First-principles data

Crystal, Case, Method, Remark, Result
boron adatom on boron-precovered ruthenium (0001) (23.6 × 10¹⁴ preadsorbed atoms/cm²), in-plane cell area 1.02 nm², rev-vdW-DF2, this method missed its lab check on clean surfaces; the surface itself rearranges; the layer has a lower arrangement that the search missed; the search may have missed a lower arrangement of the layer, "energy of formation from BH₃(g) and H₂(g) -0.89 eV; E_ads − E_ads(clean surface), positive if weaker 0.30 eV"
Rh(CH2CHCHCH2) adsorbed on Rh(100), -, r²SCAN+rVV10//rev-vdW-DF2, the same calculation in rev-vdW-DF2 missed its lab check, "formation energy relative to Rh(s), CH₄(g) and H₂(g) 3.21 eV"